Computed values

## Al3Ga2NPAs3 (space group Cm)
r²SCAN results
mean distance from Ga to its nearest neighbour: 2.076 Å
mean distance from Al to its nearest neighbour: 2.200 Å

## Ga3In3NPSb4 (space group #25)
r²SCAN results
mean distance from Ga to its nearest neighbour: 2.335 Å

## BGa2In2NP4 (space group #8)
HSE results
mean distance from Ga to its nearest neighbour: 2.210 Å
mean distance from In to its nearest neighbour: 2.371 Å